crystal	space group	functional	remark	result
ordered GeTe0.5Se0.5	R-3m, No. 166	DFT (r2SCAN)	-	distance to the next valence band 1.53 eV
ScNi2Ge3	I4/mmm, No. 139	DFT (r2SCAN)	-	formation energy -0.49 eV per atom
La3AsNS	P21/m	r2SCAN+rVV10	-	unscreened plasma energy of free electrons 2.18 eV; least unscreened plasma energy over polarisations 1.79 eV; lowest plasmon 12.24 eV; sunlight absorbed by an opaque piece 73 %; daylight through a 10 nm film 59 %; width of hyperbolic range 0.00 eV
GdScH2Br4	P-6m2, No. 187	r2SCAN+rVV10	-	electrons per atom (filled shells, Br 4p) 5.3; band centre from the valence band top (filled shells, Br 4p) -2.42 eV
LaHoH2I4	P-6m2, No. 187	r2SCAN+rVV10	-	hole mass (in the ab plane) 1.5 m_e; hole mass (along c) 35 m_e
TbIr2Si2	I4/mmm	DFT (r2SCAN)	-	formation energy -1.19 eV per atom
Cu2ZrTe2S	C2/m, No. 12	r2SCAN shifted to the HSE06 gap	-	refractive index at 589 nm (along b) 3.59; refractive index at 589 nm (at 32° from a) 3.80; refractive index at 589 nm (at 23° from c) 4.20
FrNiGaF6	Imma, No. 74	r2SCAN+U	-	sizes of spin moments (with spin-orbit coupling, Ni) 1.75 μB
Gd(SH)2Br	P21/m, No. 11	r2SCAN+rVV10 shifted to the HSE06 gap	-	onset of direct absorption at 1 per μm 3.54 eV; computed onset above band gap 0.48 eV; onset of direct absorption at 10 per μm 3.98 eV; direct absorption at 589 nm 0.00 per μm; efficiency of an ideal solar cell 0.5 μm thick by direct absorption 1.1 %
ZrNb3(PO4)6	R3	DFT (r2SCAN)	-	mean Bader basin volume (Zr) 10.0 Å³; mean Bader basin volume (Nb) 9.3 Å³; mean Bader basin volume (P) 2.8 Å³; mean Bader basin volume (O) 16.7 Å³
La6Au2PN	P21/c, No. 14	r2SCAN+rVV10	-	plasma frequency 1.78 eV; rms Fermi velocity 2.22 ×10⁵ m/s; resistivity times mean free path 36.7 ×10⁻¹⁶ Ω m²; lowest plasma frequency 1.70 eV; highest plasma frequency 1.86 eV; resistivity times mean free path along best axis 34.0 ×10⁻¹⁶ Ω m²
Ca2LaAg2Ge2	R-3m, No. 166	DFT (r2SCAN)	-	volume 24.4 Å³ per atom
Cs3Na2YF9	P-3m1, No. 164	DFT (r2SCAN)	-	magnetic moment 0.07 μB per atom
LiTlY2S4	Cmcm	hybrid DFT (HSE06)	-	computed band gap 2.32 eV
Pd7In5	C2/m, No. 12	DFT (r2SCAN)	-	electrons per atom (filled shells, Pd 4d) 9.4; band centre from the Fermi level (filled shells, Pd 4d) -3.01 eV; electrons per atom (filled shells, In 5s) 1.1; band centre from the Fermi level (filled shells, In 5s) -6.22 eV; electrons per atom (filled shells, In 5p) 2.0; band centre from the Fermi level (filled shells, In 5p) -3.51 eV
Cs3Pr(PO4)2	P-3m1, No. 164	hybrid DFT (HSE06)	4f levels left out	computed band gap 6.30 eV